{"compound": "C2 Cu1 Ga1 Nb4", "space_group": "No. 187", "method": "HSE06", "theoretical VBM–CBM gap [eV]": 0.00}
{"compound": "Cu2 Hf1 S2 Se1(001)", "space_group": "No. 12", "system": "19.9 Å thick film", "method": "HSE06", "theoretical VBM–CBM gap [eV]": 1.56}
{"compound": "Cr1 Ni2 Rh1", "space_group": "No. 123", "method": "r²SCAN+rVV10", "remark": "doubtful", "theoretical VBM–CBM gap [eV]": 0.00}
{"compound": "ordered NiBr0.5Cl1.5", "space_group": "No. 1", "method": "HSE06", "theoretical VBM–CBM gap [eV]": 2.38}
{"compound": "Au2 Se4 Si1 Sr1(010)", "space_group": "No. 23", "system": "7.7 Å thick film", "method": "HISS", "theoretical VBM–CBM gap [eV]": 2.80}
{"compound": "ordered Hf1.5Zr0.5Ni3", "space_group": "No. 8", "method": "r²SCAN+rVV10", "theoretical VBM–CBM gap [eV]": 0.00}
{"compound": "Al5As3Sb2", "space_group": "Imm2", "method": "HSE06", "theoretical VBM–CBM gap [eV]": 1.34}
{"compound": "ordered In0.25Al0.75P0.5As0.5", "space_group": "No. 38", "method": "DSH", "theoretical VBM–CBM gap [eV]": 1.73}